Computed values

At the DFT-LDA level, tetragonal ordered AgGa$_{0.5}$Al$_{0.5}$Se$_2$ (I-4, no. 82) shows a calculated largest energy gap near the Fermi level of 0.715 eV and a calculated energy gap between occupied and unoccupied states of 0.715 eV.
According to r²SCAN+rVV10, V$_\text{N}^{×}$ (site 4 of 8) in monoclinic ordered Sc$_{0.125}$Ga$_{0.125}$Al$_{0.75}$N (Pm, no. 6) (32-atom host supercell) has a calculated largest energy gap near the Fermi level of 2.256 eV and a calculated energy gap between occupied and unoccupied states of 0.000 eV.
At the r²SCAN0 level, rhombohedral ordered In$_{0.2}$Ga$_{0.8}$P (R3m, no. 160) shows a calculated largest energy gap near the Fermi level of 2.882 eV and a calculated energy gap between occupied and unoccupied states of 2.882 eV.
According to r²SCAN+D3(BJ), hexagonal TaZr$_5$C$_2$N$_4$ (P-6m2, no. 187) has a mean density of states in a window of roughly ±0.4 eV centred on E$_F$ of 0.237 states/eV per atom.
At the HSE06 hybrid DFT level, a (11-20)-oriented hexagonal LuRbO$_2$ surface (P6$_3$/mmc, no. 194) (8.5 Å slab) shows an ionization potential (IP) of 3.6 eV.
At the r2SCAN meta-GGA level, Cu$_\text{Zn}$ (6-fold site) in rhombohedral Zn$_8$PtCa$_3$ (R-3m, no. 166) (1/32 substitution) shows an a-axis length of 5.373 Å, a cell length c of 25.80 Å, an avg. dopant–NN distance (6 neighbors) of 2.577 Å and a lattice volume change on a per-atom basis of -0.394 %.
At the DFT (PBEsol) level, tetragonal CdAg$_2$SiTe$_4$ (I-42m, no. 121) (remark: without LO-TO splitting) shows a highest Γ-point phonon frequency of 344 cm⁻¹.
At the evGW0@r²SCAN level, rhombohedral ordered Ba$_3$Mo$_{0.5}$W$_{0.5}$O$_6$ (R-3, no. 148) shows a calculated band gap E$_g$ of 4.4 eV.